DFT results

Calculations on an O atom (bonded to 3 In and 1 Ga; 2.77 Å from the defect) at an O vacancy holding two H (charge 0; as two H on metals; the missing O was bonded to 4 In; nearest metals In at 2.1 Å, In at 2.2 Å, In at 2.6 Å, In at 2.6 Å and In at 3.3 Å) in amorphous In-Ga-Zn oxide (In:Ga:Zn = 4:2:3) with HSE06 on r²SCAN geometries (remark: such values missed their lab check; a learned potential made the glass; the sign means little, as η is near 1) yield a ¹⁷O quadrupolar coupling constant C_Q of 1.83 MHz. Calculations on an O atom (bonded to 1 In and 3 Ga; 2.91 Å from the defect) at interstitial H (charge -1; as a hydroxyl; nearest metals Ga at 2.6 Å, In at 2.6 Å, In at 2.6 Å, In at 2.7 Å and In at 3.2 Å) in amorphous indium gallium oxide with an atomic In:Ga ratio of 1:1 with LAK on r²SCAN geometries (remark: such values missed their lab check; a learned potential made the glass; it may ionize in a larger cell; metals trap two of the electrons, and in HSE06 such forms are almost never as stable as charge +1) yield a ¹⁷O quadrupolar coupling constant C_Q of 2.52 MHz. Calculations on an O atom (bonded to 1 In, 1 Ga and 1 Zn; 3.32 Å from the defect) at an O vacancy (charge 0; the missing O was bonded to 1 In and 3 Zn; nearest metals Zn at 1.7 Å, Zn at 1.9 Å, In at 2.0 Å, Zn at 2.5 Å and Ga at 3.5 Å) in amorphous InGaZnO4 with r²SCAN (remark: such values missed their lab check; a learned potential made the glass; it may ionize in a larger cell) yield a ¹⁷O quadrupolar coupling constant C_Q of 4.48 MHz and an EFG tensor asymmetry of 0.85. Calculations on an O atom (bonded to 1 In, 1 Ga and 2 Zn at 1.90 to 2.21 Å) in amorphous InGaZnO_x (In/Ga/Zn molar ratio 1/2/1) (pristine, quenched model 4) with LAK on r²SCAN geometries (remark: such values missed their lab check; a learned potential made the glass) yield a ¹⁷O quadrupolar coupling constant C_Q of 2.45 MHz. With r²SCAN with semicore states, we obtain for an O atom (bonded to 1 In, 1 Ga and 2 Zn at 1.91 to 2.15 Å) (the higher in coupling of 2 such) in amorphous InGaZnO_x (In/Ga/Zn molar ratio 1/1/2) (pristine, quenched model 4) (remark: such values missed their lab check; a learned potential made the glass) a ¹⁷O quadrupolar coupling constant C_Q of 2.45 MHz. With LAK on r²SCAN geometries, we obtain for an O atom (bonded to 1 In and 2 Ga at 1.85 to 2.13 Å) (the 2nd highest in coupling of 3 such) in amorphous indium gallium oxide with an atomic In:Ga ratio of 1:5 (pristine, quenched model 2) (remark: such values missed their lab check; a learned potential made the glass) a ¹⁷O quadrupolar coupling constant C_Q of 5.44 MHz. With r²SCAN, we obtain for an O atom (bonded to 2 Ga and 1 Zn; 3.63 Å from the defect) at an O vacancy holding two H (charge +2; as one H on metal and a hydroxyl; the missing O was bonded to 2 In and 1 Ga; nearest metals Ga at 1.9 Å, In at 2.1 Å, In at 2.2 Å, Ga at 3.2 Å and Ga at 3.2 Å) in amorphous InGaZnO_x (In/Ga/Zn molar ratio 1/3/2) (remark: such values missed their lab check; a learned potential made the glass) a ¹⁷O quadrupolar coupling constant C_Q of 4.10 MHz and an EFG tensor asymmetry of 0.65. Calculations on an O atom (bonded to 1 In and 3 Zn at 1.92 to 2.33 Å) in amorphous indium zinc oxide with an atomic In:Zn ratio of 1:3 (pristine, quenched model 3) with LAK on r²SCAN geometries (remark: such values missed their lab check; a learned potential made the glass) yield a ¹⁷O quadrupolar coupling constant C_Q of 1.89 MHz.